Computed values

HSE06 on r2SCAN geometries predicts that a Ga atom (bonded to 5 O; 3.85 Å from the defect) at an O vacancy holding one H (charge +1; as H on metal; the missing O was bonded to 2 In and 2 Ga; nearest metals Ga at 1.9 Å, In at 2.2 Å, Ga at 2.6 Å, In at 2.8 Å and In at 3.5 Å) in amorphous InGaZnO4 (cooled at 270 K/ps) (remark: such values missed their lab check; a learned potential made the glass) has a quadrupole coupling C_Q of ⁷¹Ga of 21.0 MHz.

LAK on r2SCAN geometries gives a Ga atom (bonded to 4 O; 3.15 Å from the defect) at interstitial H (charge -1; as H on metal; nearest metals Ga at 1.5 Å, In at 1.9 Å, In at 3.1 Å, Ga at 3.2 Å and Ga at 3.2 Å) in amorphous indium gallium oxide with an atomic In:Ga ratio of 1:1 (remark: such values missed their lab check; a learned potential made the glass; usually not the lowest form at this charge; the sign means little, as η is near 1) a quadrupole coupling C_Q of ⁷¹Ga of -15.8 MHz.

LAK on r2SCAN geometries gives a Ga atom (bonded to 4 O; 3.65 Å from the defect) at interstitial H (charge -1; as a hydroxyl; nearest metals Ga at 2.4 Å, Zn at 2.5 Å, Zn at 2.5 Å, Zn at 2.7 Å and Ga at 2.7 Å) in a-In–Ga–Zn–O with cation ratio In:Ga:Zn = 1:3:2 (remark: such values missed their lab check; a learned potential made the glass; metals trap two of the electrons, and in HSE06 such forms are almost never as stable as charge +1; includes a lasting rearrangement of the glass) a quadrupole coupling C_Q of ⁷¹Ga of 12.9 MHz.

LAK on r2SCAN geometries gives a Ga atom (bonded to 4 O; 2.71 Å from the defect) at an O vacancy holding one H (charge -1; as H on metal; the missing O was bonded to 1 In, 1 Ga and 2 Zn; nearest metals Zn at 1.6 Å, In at 2.0 Å, In at 2.2 Å, Zn at 2.3 Å and Ga at 3.0 Å) in a-In–Ga–Zn–O with cation ratio In:Ga:Zn = 4:2:3 (remark: such values missed their lab check; a learned potential made the glass; it may ionize in a larger cell; metals trap two of the electrons, and in HSE06 such forms are almost never as stable as charge +1) a quadrupole coupling C_Q of ⁷¹Ga of 20.3 MHz.

r2SCAN with semicore states gives a Ga atom (bonded to 4 O at 1.82 to 1.88 Å) in amorphous Ga-Zn oxide (Ga:Zn = 2:1) (defect-free, quenched sample 2) (remark: such values missed their lab check; a learned potential made the glass) a quadrupole coupling C_Q of ⁷¹Ga of -15.0 MHz.

LAK on r2SCAN geometries gives a Ga atom (bonded to 4 O at 1.82 to 1.89 Å) in amorphous Ga-Zn oxide (Ga:Zn = 1:2) (defect-free, quenched sample 2) (remark: such values missed their lab check; a learned potential made the glass) a quadrupole coupling C_Q of ⁷¹Ga of -10.9 MHz.

HSE06 on r2SCAN geometries gives a Ga atom (neighbours O at 1.83, 1.88 and 1.88 Å; H at 1.59 Å; nearest metal Zn at 3.05 Å; 1.59 Å from the defect) at an O vacancy holding one H (charge +1; as H on metal; the missing O was bonded to 2 Ga and 2 Zn; nearest metals Ga at 1.8 Å, Ga at 2.3 Å, Zn at 2.3 Å, Zn at 2.5 Å and Zn at 3.2 Å) in a-In–Ga–Zn–O with cation ratio In:Ga:Zn = 1:3:6 (remark: such values missed their lab check; a learned potential made the glass) a quadrupole coupling C_Q of ⁷¹Ga of -12.3 MHz and a field-gradient asymmetry η of 0.70.

r²SCAN predicts that a Ga atom (bonded to 6 O at 1.87 to 2.13 Å) in amorphous Ga2O3 (defect-free, quenched sample 4) (remark: such values missed their lab check; a learned potential made the glass) has a quadrupole coupling C_Q of ⁷¹Ga of -12.7 MHz and a field-gradient asymmetry η of 0.81.

r²SCAN gives a Ga atom (bonded to 5 O at 1.82 to 2.18 Å) in amorphous In-Ga oxide (In:Ga = 1:5) (defect-free, quenched sample 2) (remark: such values missed their lab check; a learned potential made the glass; the sign means little, as η is near 1) a quadrupole coupling C_Q of ⁷¹Ga of 21.0 MHz and a field-gradient asymmetry η of 0.99.

LAK on r2SCAN geometries predicts that a Ga atom (bonded to 4 O; 2.37 Å from the defect) at interstitial H (charge -1; as a hydroxyl; nearest metals Ga at 2.4 Å, In at 2.6 Å, In at 2.6 Å, In at 2.6 Å and In at 2.9 Å) in a-In–Ga–Zn–O with cation ratio In:Ga:Zn = 2:2:1 (remark: such values missed their lab check; a learned potential made the glass; it may ionize in a larger cell; metals trap two of the electrons, and in HSE06 such forms are almost never as stable as charge +1) has a quadrupole coupling C_Q of ⁷¹Ga of -7.8 MHz.

r2SCAN with semicore states gives a Ga atom (bonded to 5 O at 1.86 to 2.06 Å) in amorphous gallium zinc oxide with an atomic Ga:Zn ratio of 1:1 (quenched, defect-free, sample ID 2) (remark: such values missed their lab check; a learned potential made the glass) a quadrupole coupling C_Q of ⁷¹Ga of 26.9 MHz.

r²SCAN predicts that a Ga atom (bonded to 5 O; 3.53 Å from the defect) at interstitial H (charge -1; as a hydroxyl; nearest metals Ga at 2.3 Å, Zn at 2.8 Å, Ga at 3.0 Å, Ga at 3.1 Å and Ga at 3.1 Å) in amorphous Ga-Zn oxide (Ga:Zn = 5:1) (remark: such values missed their lab check; a learned potential made the glass; metals trap two of the electrons, and in HSE06 such forms are almost never as stable as charge +1) has a quadrupole coupling C_Q of ⁷¹Ga of 14.4 MHz and a field-gradient asymmetry η of 0.71.